Computed values

EuHg5 (space group Cmmm)
functional: r²SCAN
average volume per atom: 25.9 Å³ per atom

LiNpCl5 (space group C2/c)
functional: r²SCAN+rVV10
average volume per atom: 28.9 Å³ per atom